{"compound": "4H-SiC", "system": "Ca replacing Si (Ca_{Si}), 1×10²⁰ cm⁻³ defects of charge -2 on quasi-cubic Si sites of the 4H lattice, mean over crystal directions, ignoring scattering by free carriers", "method": "r²SCAN + T-matrix and Boltzmann transport", "remark": "this method missed its lab check on dopants that give free carriers; the defect's scattering is probably a little low", "κL at 200 K [W m⁻¹ K⁻¹]": 308, "κL at 400 K [W m⁻¹ K⁻¹]": 135, "κL at 600 K [W m⁻¹ K⁻¹]": 92.0}